Compound & Space group & Method & Heat of formation [eV/atom] \\
\hline
In2F3 & C2/m & GGA-PBEsol & -2.0 \\